crystal; symmetry; case; theory; remark; phonon frequency at 50% cumulative lattice thermal conductivity [THz]; phonon mean free path at 50% cumulative thermal conductivity [nm]
alpha-gallium(III) oxide; #167; chlorine substituting for oxygen (ClO), charge state +1, free-carrier scattering neglected, defect concentration 1 × 10²⁰ cm⁻³, T = 300 K, RTA; HSE06 (partly with r2SCAN force constants) + T-matrix and Boltzmann transport; "the same calculation in r2SCAN missed its lab check on dopants that give free carriers; the defect's scattering is probably a little low"; 2.5; 58
B4 zinc(II) oxide; -; carbon at an interstitial site (C(i)), charge state +1, 1 unpaired electron, free-carrier scattering neglected, defect concentration 1 × 10²⁰ cm⁻³, T = 300 K, RTA; r2SCAN + T-matrix and Boltzmann transport; "this method missed its lab check on dopants that give free carriers; the defect's scattering is probably a little low; leaves out scattering by the defect's spin or reorientation; rough, as an atom is too loosely held to be harmonic"; 1.8; 100
β-silicon nitride; #176; gallium substituting for silicon (GaSi), neutral charge state, 1 unpaired electron, defect concentration 1 × 10²⁰ cm⁻³, T = 300 K, RTA; HSE06 (partly with r2SCAN force constants) + T-matrix and Boltzmann transport; "the same calculation in r2SCAN missed its lab check; leaves out scattering by the defect's spin or reorientation; may not be converged in the phonon mesh; this method makes the pure crystal's conductivity far too high"; 2.7; 460
wurtzite AlN; P63mc; Ni on Al's site, charge -2, 1 unpaired electron, no free-carrier scattering, 1e20 defects/cm³, 300 K, relaxation-time approximation; PBEsol (partly with r2SCAN force constants) + T-matrix and Boltzmann transport; "the same calculation in r2SCAN missed its lab check on dopants that give free carriers; the defect's scattering is probably a little low; leaves out scattering by the defect's spin or reorientation; sensitive to a small gap between the defect's levels"; 4.2; 100
3C-silicon carbide; #216; manganese at an interstitial site (Mn(i)), charge state +1, free-carrier scattering neglected, defect concentration 1 × 10²⁰ cm⁻³, T = 300 K, RTA; PBEsol (partly with r2SCAN force constants) + T-matrix and Boltzmann transport; "the same calculation in r2SCAN missed its lab check on dopants that give free carriers; the defect's scattering is probably a little low; may not be converged in the phonon mesh"; 3.3; 690
diamond (carbon); -; substitutional barium dopant (BaC), charge state -2, free-carrier scattering neglected, defect concentration 1 × 10²⁰ cm⁻³, T = 300 K, RTA; PBEsol (partly with r2SCAN force constants) + T-matrix and Boltzmann transport; "the same calculation in r2SCAN missed its lab check on dopants that give free carriers; from a small supercell, whose images affect the defect strongly"; 11; 140
magnesia; #225; hafnium substituting for magnesium (HfMg), charge state +1, 1 unpaired electron, free-carrier scattering neglected, defect concentration 1 × 10²⁰ cm⁻³, T = 300 K, RTA; r2SCAN + T-matrix and Boltzmann transport; "this method missed its lab check on dopants that give free carriers; the defect's scattering is probably a little low; leaves out scattering by the defect's spin or reorientation"; 7.0; 16
cubic zinc(II) selenide; -; arsenic substituting for selenium (AsSe), charge state -1, free-carrier scattering neglected, defect concentration 1 × 10²⁰ cm⁻³, T = 300 K, RTA; HSE06 (partly with r2SCAN force constants) + T-matrix and Boltzmann transport; "the same calculation in r2SCAN missed its lab check on dopants that give free carriers; the defect's scattering is probably a little low; the change in the bonds probably reaches beyond the atoms calculated"; 1.4; 100
ZnInGaO4; R3m; Sr on In's site, ordered model, charge -1, no free-carrier scattering, 1e20 defects/cm³, 300 K, relaxation-time approximation; HSE06 (partly with r2SCAN force constants) + T-matrix and Boltzmann transport; "the same calculation in r2SCAN missed its lab check on dopants that give free carriers; the defect's scattering is probably a little low; the real, disordered material conducts heat much less well"; 1.8; 150
cubic zinc telluride; -; silicon substituting for zinc (SiZn), charge state 0, off-center Si resembling a vacancy-interstitial pair, defect density 1e20 cm⁻³, RTA at 300 K; HSE06 (partly with r2SCAN force constants) + T-matrix and Boltzmann transport; the same calculation in r2SCAN missed its lab check; 0.88; 340
bixbyite indium(III) oxide; -; nitrogen substituting for oxygen (NO), charge state -1, free-carrier scattering neglected, defect concentration 1 × 10²⁰ cm⁻³, T = 300 K, RTA; HSE06 (partly with r2SCAN force constants) + T-matrix and Boltzmann transport; "the same calculation in r2SCAN missed its lab check on dopants that give free carriers; the defect's scattering is probably a little low"; 1.6; 130
c-silicon; -; copper at an interstitial site (Cu(i)), neutral charge state, 1 unpaired electron, defect concentration 1 × 10²⁰ cm⁻³, T = 300 K, RTA; PBEsol (partly with r2SCAN force constants) + T-matrix and Boltzmann transport; "the same calculation in r2SCAN missed its lab check; leaves out scattering by the defect's spin or reorientation; sensitive to a small gap between the defect's levels"; 2.4; 250
rutile GeO2; P42/mnm; interstitial Mg, charge +2, no free-carrier scattering, 1e20 defects/cm³, 300 K, relaxation-time approximation; HSE06 (partly with r2SCAN force constants) + T-matrix and Boltzmann transport; "the same calculation in r2SCAN missed its lab check on dopants that give free carriers; the defect's scattering is probably a little low"; 3.5; 55
monoclinic hafnia; -; chromium substituting for hafnium (CrHf), charge state -1, 3 unpaired electrons, free-carrier scattering neglected, defect concentration 1 × 10²⁰ cm⁻³, T = 300 K, RTA; HSE06 (partly with r2SCAN force constants) + T-matrix and Boltzmann transport; "the same calculation in r2SCAN missed its lab check on dopants that give free carriers; the defect's scattering is probably a little low; leaves out scattering by the defect's spin or reorientation; the host's anharmonic force constants fit less well than usual"; 2.2; 43
wurtzite beryllia; -; boron at an interstitial site (B(i)), charge state +3, free-carrier scattering neglected, defect concentration 1 × 10²⁰ cm⁻³, T = 300 K, RTA; r2SCAN + T-matrix and Boltzmann transport; "this method missed its lab check on dopants that give free carriers; the defect's scattering is probably a little low"; 6.9; 56
BN; F-43m; interstitial Si, charge +2, no free-carrier scattering, 1e20 defects/cm³, 300 K, relaxation-time approximation; r2SCAN + T-matrix and Boltzmann transport; "this method missed its lab check on dopants that give free carriers; the defect's scattering is probably a little low"; 10; 71